Computed values

[r2SCAN with HSE06 band edges] MgZnO2 (space group Pmc21), Br on O's site, an ordered alloy, on the 2a site with 2 Mg + 2 Zn neighbours at a mean 1.98 Å, in the growth that favours it most, with chemical potentials relative to the elements of -1.57 eV for Br and -3.28 eV for O (remark: the host itself is unstable; the chemical potentials are unsure; not converged with the cell's size; not checked against measurements): formation energy in the +1 charge state with the Fermi level at the valence band maximum = -1.45 eV, defect formation energy with E_F halfway between the VBM and CBM = 0.48 eV